Computed values

crystal, symmetry, functional, result
GaAlO2, R-3m, DFT (r2SCAN), mean atomic volume 10.3 Å3/atom
Ca2CuAlSe4, I-42m, DFT (r2SCAN), density 3.63 g/cc; energy relative to the most stable decomposition products 230 meV/atom; cohesive energy Ec 4.03 eV per atom
BaSm2PtO5, P4/mbm, "PBEsol, with HSE06's band energies", "electron mobility weighted by the density-of-states effective mass to the power 3/2 33 cm²/Vs; c-axis electron mobility (tetragonal, trigonal or hexagonal) 26 cm²/Vs"
CdGa4Sb4S, R3m, hybrid DFT (HSE06), calculated E_gap 0.58 eV